DFT-HSE06 predicts that interstitial Pd in wurtzite AlN in P63mc has a d_min(Pd–N), q = +3 of 2.13 Å, a d_min(Pd–N), q = +2 of 2.08 Å, a d_min(Pd–N), q = +1 of 2.09 Å, a d_min(Pd–N), q = 0 of 2.04 Å and a d_min(Pd–N), q = -2 of 2.01 Å.
DFT-r2SCAN predicts that interstitial Pd in Si2ON2 in Cmc21 (remark: this charge state isn't settled) has a d_min(Pd–N), q = +2 of 2.12 Å.